Calculated properties

| Formula | Symmetry | Case | Theory | Remark | m$_e$* [m0] |
|---|---|---|---|---|---|
| GeSi3O8 | P2/m | - | GLLB-SC | - | 0.52 |
| CuS2TaO7 | Cmcm | - | rev-vdW-DF2 | doubtful | 1.89 |
| CaSbO$_3$ | R$\bar{3}$, rhombohedral | in the CaBiO$_3$ lattice | r²SCAN | - | 0.47 |
| RbTaI6 | R-3m | - | GGA-PBEsol | doubtful: it relaxed to a cell whose proportions differ from the given one's by over 8% | 0.83 |